formula; symmetry; case; theory; result
BaNiAuP; P4/nmm; -; HISS; computed VBM–CBM gap 0.00 eV
Ta2Ni2GeSi; Pmc21; As substituting for Si, 1 in 4; r2SCAN; electronic DOS in a window of about ±0.4 eV centered on the Fermi energy 0.510 states/eV per atom